DFT-r2SCAN run on Ir-Cu compound IrCu (C2/m, no. 12) finished: net magnetic moment = 0.0 μB/atom
r²SCAN+rVV10 run on Sn (P6222) finished: net magnetic moment = 0.0 μB/atom
DFT-r2SCAN run on Ta4MnSi3 (I4/mcm) finished: net magnetic moment = 0.0 μB/atom
DFT-HSE06 run on scandium gallium oxide (ScGa3O6) (P2_1/m, no. 11) finished: net magnetic moment = 0.0 μB/atom
r²SCAN+rVV10 run on germanium(IV) sulfide (I-4, no. 82) finished: net magnetic moment = 0.0 μB/atom
DFT-r2SCAN run on calcium copper oxide (CaCu3O4) (Pm-3n, no. 223) finished: net magnetic moment = 0.0 μB/atom
r²SCANh run on Cu23HgAs7PoS32 (Cm) finished: net magnetic moment = 0.0 μB/atom
r²SCAN+U run on scheelite-type scandium orthovanadate finished: net magnetic moment = 0.0 μB/atom
r²SCAN+rVV10 run on lanthanum aluminum oxide (La3AlO6) (Cmc2_1, no. 36) finished: net magnetic moment = 0.0 μB/atom
r²SCAN+rVV10 run on cobalt telluride (CoTe3) (P2_1/c, no. 14) finished: net magnetic moment = 0.0 μB/atom
DFT-r2SCAN run on Rh7PdZn6Te (Pmm2) finished: net magnetic moment = 0.0 μB/atom
DFT-r2SCAN run on Ba5In3HfTa3O18 (P1, no. 1) finished: net magnetic moment = 0.0 μB/atom